First-principles data

With r2SCAN+D4, we obtain for trigonal AgTe2 in P-3m1, trigonal a largest principal value of the plasma frequency tensor of 7.77 eV, a ρλ product of 11.1 10⁻¹⁶ Ω m², a product of bulk resistivity and mean free path along the most favourable axis of 9.3 10⁻¹⁶ Ω m² and a resistivity–mean free path product along the least favorable axis of 12.3 10⁻¹⁶ Ω m².
With r2SCAN+rVV10, we obtain for tetragonal YRu2Si2 in I4/mmm, tetragonal a largest principal value of the plasma frequency tensor of 5.60 eV and a range of the plasma energy ħω_p over all directions (highest minus lowest) of 1.32 eV.